Computed values

DFT (PBEsol) gives Co2 Ga2 Sr1 (100) (space group P4/nmm) (6.2 Å thick layer) a density of states within about 0.2 eV of the Fermi level of 1.001 states/eV per atom, a spin polarisation near the Fermi level of -25.07 % and a largest spin moment on one atom of 1.158 μB. DFT (r2SCAN) gives ScZr4Co5 (space group P4/mmm) a density of states within about 0.2 eV of the Fermi level of 0.494 states/eV per atom, a spin polarisation near the Fermi level of 56.25 % and a largest spin moment on one atom of 1.458 μB. HSE12s predicts that Au1 Pt2 Zn6 (001) (space group C2/m) (15.7 Å thick layer) has a density of states within about 0.2 eV of the Fermi level of 0.188 states/eV per atom. DFT-LDA predicts that Ni3 Si4 (001) (space group C2/m) (13.5 Å thick layer) has a density of states within about 0.2 eV of the Fermi level of 0.331 states/eV per atom. hybrid DFT (HSE06) gives Ir1 Mn2 N1 (11-20) (space group P-6m2) (4.0 Å thick layer) a density of states within about 0.2 eV of the Fermi level of 0.278 states/eV per atom, a spin polarisation near the Fermi level of 34.20 % and a largest spin moment on one atom of 3.800 μB. r2SCAN+D3(BJ)-ATM predicts that Mg1 Pd4 Sn2 Y1 (space group R-3m) has a density of states within about 0.2 eV of the Fermi level of 0.394 states/eV per atom. hybrid DFT (HSE06) gives Hf1 N2 Ti2 (100) (space group Immm) (9.3 Å thick layer) a density of states within about 0.2 eV of the Fermi level of 0.381 states/eV per atom. DFT (r2SCAN) predicts that Mg4 Sr1 (101) (space group I4/m) (12.8 Å thick layer) has a density of states within about 0.2 eV of the Fermi level of 0.500 states/eV per atom. hybrid DFT (HSE06) predicts that La1 P2 Pd1 Rh1 (100) (space group P4/nmm) (6.3 Å thick layer) has a density of states within about 0.2 eV of the Fermi level of 0.415 states/eV per atom. BLYP predicts that Ca1 Sr8 (001) (space group I4/mmm) (5.9 Å thick layer) (remark: doubtful) has a density of states within about 0.2 eV of the Fermi level of 1.405 states/eV per atom. DFT-LDA gives Ge1 La1 Pd2 Sb1 (110) (space group P4/nmm) (8.9 Å thick layer) a density of states within about 0.2 eV of the Fermi level of 0.621 states/eV per atom. DFT (PBEsol) predicts that Al2 Cu1 Sc3 (space group P4/mmm) has a density of states within about 0.2 eV of the Fermi level of 0.692 states/eV per atom.